DFT results

[HSE06-D3//r2SCAN+rVV10] HBr adsorbate on a bare β-Si₃N₄(101̄0) slab, undissociated, 0.76 molecules/nm² (remark: not checked against measurements; at best metastable, as a reacted form is lower in r2SCAN+rVV10): adsorption energy (negative if bound) = -0.77 eV
[rev-vdW-DF2] atomic Cl adsorbed on Si-terminated NbSi2(10-12) precovered with 3.9 N(CH3)2 per nm², 1.53 nm² cell (remark: this method missed its lab check on clean surfaces; the surface itself rearranges): adsorption energy (negative if bound) = -3.65 eV, change in adsorption energy from the clean surface (positive if weaker) = 0.08 eV
[HSE06-D3//r2SCAN+rVV10] CO on fluorinated r-GeO₂(110) with terminal and bridging F densities of 5.6 and 5.6 nm⁻², undissociated, 0.93 molecules/nm² (remark: not checked against measurements; depends on the slab's thickness): adsorption energy (negative if bound) = -0.17 eV
[rev-vdW-DF2//r2SCAN+rVV10] ZnEt2 adsorbed on bare monoclinic ZrO2(001), undissociated, 0.93 molecules/nm² (remark: not checked against measurements; the surface is metastable, as it has a lower form): adsorption energy (negative if bound) = -1.26 eV
[ωB97M-V//r2SCAN+rVV10] Hf(NEtMe)4 adsorbed on bare GaN(10-10), coverage 0.55 per nm², intact (remark: not checked against measurements; partly dissociated, with a bond stretched by over 18%): adsorption energy (negative if bound) = -4.92 eV
[ωB97M-V//r2SCAN+rVV10] hexafluoroacetylacetone (enol) adsorbed on hydroxylated β-Ga2O3(010), with 5.8 terminal OH and 5.8 bridging OH per nm², undissociated, 0.73 molecules/nm² (remark: not checked against measurements): adsorption energy (negative if bound) = -1.28 eV
[rev-vdW-DF2] Ru(PF₃)₅ on Ru(0001) with 5.7 preadsorbed NH per nm², periodic surface cell of 1.59 square nanometres (remark: this method missed its lab check on clean surfaces): adsorption energy (negative if bound) = -0.57 eV, change in adsorption energy from the clean surface (positive if weaker) = -0.07 eV
[HSE06-D3//r2SCAN+rVV10] SiMe3Cl adsorbed on fluorinated bixbyite Y2O3(111), with 9.3 F per nm², undissociated, 0.52 molecules/nm² (remark: not checked against measurements; one of several forms of this termination; at best metastable, as a reacted form is lower in r2SCAN+rVV10): adsorption energy (negative if bound) = -0.74 eV
[RPBE//rev-vdW-DF2] Rh(hfac)(CO)2 adsorbed on Rh(211) precovered with 11.2 B per nm², 1.78 nm² cell, hfac: hexafluoroacetylacetonate (remark: the same calculation in rev-vdW-DF2 missed its lab check on clean surfaces): adsorption energy (negative if bound) = -0.55 eV
[rev-vdW-DF2] SiH₄ on Br-precovered Mo(321) (6.3 Br/nm²), periodic surface cell of 1.11 square nanometres (remark: this method missed its lab check on clean surfaces; the layer rearranges into a higher form than its reference, and a lower one may exist; an adsorbed state may be short-lived; it may split as it lands): adsorption energy (negative if bound) = -0.81 eV
[r2SCAN+rVV10//rev-vdW-DF2] CH₃C(O)CHCCH₂/PtSi(011) (b < a < c setting, Si-terminated) with 15.8 Si/nm² preadsorbed, periodic surface cell of 1.58 square nanometres (remark: the same calculation in rev-vdW-DF2 missed its lab check on clean surfaces; the surface itself rearranges; the search may have missed a lower arrangement of the layer): adsorption energy (negative if bound) = -3.40 eV, change in adsorption energy from the clean surface (positive if weaker) = 0.38 eV
[optB88-vdW//rev-vdW-DF2] SiCl₄ on Si-terminated tetragonal WSi₂(112) in the presence of preadsorbed bromine (6.4 × 10¹⁴ atoms/cm²), periodic surface cell of 1.24 square nanometres (remark: the same calculation in rev-vdW-DF2 missed its lab check on clean surfaces; the surface itself rearranges; the layer rearranges into a lower form than its reference; the layer has a lower arrangement that the search missed): adsorption energy (negative if bound) = -0.38 eV, change in adsorption energy from the clean surface (positive if weaker) = 0.14 eV
[RPBE//rev-vdW-DF2] Si₂Cl₆ adsorbate on Si-terminated Mo₃Si(110) bearing 14.8 O atoms nm⁻², periodic surface cell of 1.35 square nanometres (remark: the same calculation in rev-vdW-DF2 missed its lab check on clean surfaces; the surface itself rearranges; the layer rearranges into a lower form than its reference; the layer has a lower arrangement that the search missed): adsorption energy (negative if bound) = 0.22 eV
[optB88-vdW//rev-vdW-DF2] SiH₂I₂/IrSi(011) (b < a < c setting, Si-terminated) with 7.6 Si/nm² preadsorbed, periodic surface cell of 1.57 square nanometres (remark: the same calculation in rev-vdW-DF2 missed its lab check on clean surfaces): adsorption energy (negative if bound) = -0.69 eV
[RPBE//rev-vdW-DF2] Cu(hfac)(cod) adsorbed on Al-terminated θ-CuAl2(001) precovered with 1.6 hfac per nm², 1.83 nm² cell, cod: 1,5-cyclooctadiene, hfac: hexafluoroacetylacetonate (remark: the same calculation in rev-vdW-DF2 missed its lab check on clean surfaces; the surface itself rearranges; the layer rearranges into a higher form than its reference, and a lower one may exist; an adsorbed state may be short-lived; it may split as it lands): adsorption energy (negative if bound) = 0.39 eV
[r2SCAN+rVV10] MgCp2 adsorbed on W(110), with half a layer of O in threefold hollows (2×1), undissociated, 0.88 molecules/nm² (remark: not checked against measurements; partly dissociated, with a bond stretched by over 18%): adsorption energy (negative if bound) = -1.65 eV
[r2SCAN+rVV10//rev-vdW-DF2] Ni(dmap)2 adsorbed on Al-terminated Ni2Al3(10-11), dmap: 1-dimethylamino-2-propoxide (remark: the same calculation in rev-vdW-DF2 missed its lab check): adsorption energy (negative if bound) = -5.49 eV, formation energy (against Ni(s), CH4(g), H2O(g), NH3(g) and H2(g)) = 5.33 eV
[optB88-vdW//rev-vdW-DF2] SiH(CH₃)₃ adsorbed on Ir(111) precovered with 2.5 Me-amd per nm², 1.61 nm² cell, Me-amd: N,N'-dimethylacetamidinate (remark: the same calculation in rev-vdW-DF2 missed its lab check on clean surfaces): adsorption energy (negative if bound) = -0.78 eV
[r2SCAN+rVV10] SiH₃(NiPr₂) on Si(111) terminated by one Cl atom per surface Si atom, undissociated, 0.87 molecules/nm² (remark: not checked against measurements; the gap nearly closes, so it's sensitive to the cell and method): adsorption energy (negative if bound) = -0.43 eV
[rev-vdW-DF2//r2SCAN+rVV10] CF₂ on C-type (bixbyite) In₂O₃(111) after fluorination to 10.1 F per square nanometre, undissociated, 0.56 molecules/nm² (remark: not checked against measurements; electrons probably enter the slab's conduction band, so it's sensitive to the cell and method; a lower structure may have been missed; one of several forms of this termination): adsorption energy (negative if bound) = -2.26 eV
[optB88-vdW//rev-vdW-DF2] SiH₃N(CH₃)₂ adsorbed on the I-precovered Si-terminated C54-TiSi₂(111) surface (5.9 I/nm²), periodic surface cell of 1.36 square nanometres (remark: the same calculation in rev-vdW-DF2 missed its lab check on clean surfaces; an adsorbed state may be short-lived; the layer has a lower arrangement that the search missed): adsorption energy (negative if bound) = -0.61 eV
[r2SCAN+rVV10] O₃ adsorbed on the clean TaC(100) surface, undissociated, 0.78 molecules/nm² (remark: this method missed its lab check; at best metastable, as a reacted form is lower in r2SCAN+rVV10): adsorption energy (negative if bound) = -4.82 eV
[rev-vdW-DF2] HCl on Al/Rh-terminated RhAl(110) in the presence of preadsorbed phosphorus (7.9 × 10¹⁴ atoms/cm²), periodic surface cell of 1.01 square nanometres (remark: this method missed its lab check on clean surfaces; the layer has a lower arrangement that the search missed; the search may have missed a lower arrangement of the layer): adsorption energy (negative if bound) = -0.39 eV
[RPBE//rev-vdW-DF2] Ni(acac)2 adsorbed on Ni/Si-terminated NiSi(111) precovered with 2.6 H per nm², 1.54 nm² cell, acac: acetylacetonate (remark: the same calculation in rev-vdW-DF2 missed its lab check on clean surfaces): adsorption energy (negative if bound) = 0.10 eV
[rev-vdW-DF2] Al(C2H5)2Cl adsorbed on Al-terminated NiAl(100) (remark: this method missed its lab check; some starts fell apart, so it may be short-lived): adsorption energy (negative if bound) = -2.09 eV, formation energy (against Al(s), CH4(g), HCl(g) and H2(g)) = -0.36 eV
[ωB97M-V//r2SCAN+rVV10] WF₆ adsorbed on hydroxylated α-Al₂O₃(11̄02), with 4.1 terminal OH and 4.1 bridging OH per nm², undissociated, 0.82 molecules/nm² (remark: not checked against measurements; a bond of the surface opens): adsorption energy (negative if bound) = -2.68 eV
[r2SCAN+rVV10//rev-vdW-DF2] O₂ adsorbate on Al/Cu-terminated η2-CuAl(001) slab (axes b < c < a) (remark: the same calculation in rev-vdW-DF2 missed its lab check; some starts fell apart, so it may be short-lived): adsorption energy (negative if bound) = -3.30 eV, formation energy (against H2O(g) and H2(g)) = 1.67 eV
[RPBE//rev-vdW-DF2] SiH₄ adsorbed on Si-terminated CoSi₂(111) precovered with 2.7 cyclopentadienyl (Cp) per nm², periodic surface cell of 1.49 square nanometres (remark: the same calculation in rev-vdW-DF2 missed its lab check on clean surfaces; the search may have missed a lower arrangement of the layer): adsorption energy (negative if bound) = 0.12 eV
[ωB97M-V//r2SCAN+rVV10] HCOOH adsorbed on Cl-terminated Ge(100)-(2×1) with one Cl per dimer atom, undissociated, 0.78 molecules/nm² (remark: not checked against measurements): adsorption energy (negative if bound) = -0.58 eV
[rev-vdW-DF2//r2SCAN+rVV10] CoCp(CO)2 adsorbed on bare InP(110), undissociated, 0.68 molecules/nm² (remark: the same calculation in r2SCAN+rVV10 missed its lab check): adsorption energy (negative if bound) = -0.79 eV
[HSE06-D3//r2SCAN+rVV10] CO₂/hydroxylated m-HfO₂(001), bridging OH density 7.6 nm⁻², undissociated, 0.95 molecules/nm² (remark: not checked against measurements; a bond of the surface opens): adsorption energy (negative if bound) = -0.76 eV
[rev-vdW-DF2//r2SCAN+rVV10] HCOOH adsorbed on hydroxylated rutile SnO₂(110), with 4.7 terminal OH and 4.7 bridging OH per nm², undissociated, 0.78 molecules/nm² (remark: not checked against measurements; depends on the slab's thickness): adsorption energy (negative if bound) = -0.64 eV